Computed values

At the DFT-PBEsol level, YScIn2Al2N6 (Pm, #6) shows an excess enthalpy over a mechanical mixture of P3m1 ScInAlN3 and P3m1 YInAlN3 of 9.588 meV/atom.